Calculated properties

NaH2AsO4 (P2_1/c, no. 14) | r²SCAN+rVV10 | formation energy -1.38 eV/atom
IrPbBi3Br2 (C2/m) | GGA-PBE | formation energy -0.36 eV/atom
TlHgSbTe3 (Cc, no. 9) | r²SCAN+rVV10 | formation energy -0.20 eV/atom
BiFeO3 (P4mm) | r²SCAN+U | formation energy -1.52 eV/atom
SrAu2Ga2 (Pmmn) | r²SCAN | formation energy -0.61 eV/atom
ordered Ta0.5Nb1.5FeB2 (Amm2, no. 38) | r²SCAN | formation energy -0.68 eV/atom
CsMgBi (P4/nmm) | HSEsol | formation energy -0.61 eV/atom
NdCd2 (Fd-3m, no. 227) | GGA-PBE | formation energy -0.31 eV/atom
Ba2ZrO3(O2) (Cm) | HSE | formation energy -2.75 eV/atom
Ca2PtIn (Fm-3m) | r²SCAN | formation energy -0.65 eV/atom
La6CoBi2 (P4/mnc, no. 128) | r²SCAN | formation energy -0.56 eV/atom
NaV2O4 (C2/m, no. 12) | r²SCAN+U | formation energy -2.39 eV/atom
Rb2NiAs2 (Cmcm, no. 63) | r²SCAN | formation energy -0.34 eV/atom
Ag2SnF6 (P-31m, no. 162) | r²SCAN | formation energy -2.07 eV/atom
ZrRh3B (Pm-3m, no. 221) | r²SCAN | formation energy -0.80 eV/atom
KMnO2 (C2/m, no. 12) | r²SCAN+U+rVV10 | formation energy -1.96 eV/atom